DFT results

[r2SCAN+rVV10] monoclinic PtV2S6 [C2/m]: heat of formation = -0.77 eV atom⁻¹
[r2SCAN] tetragonal LaC2 (001), outermost layer C, subsurface La: work function φ = 3.89 eV
[r2SCAN] monoclinic Cu2ZnGeTeS3 (010) [Cm], outermost layer Cu, subsurface S, from the bulk band edges: EA = 5.06 eV
[r2SCAN] cubic GaMo4Te4Se4 [F-43m], neutral Ga vacancy (V_Ga), Ga-rich: defect formation energy without geometry optimisation = 2.05 eV, Δμ_tot = -3 Bohr magnetons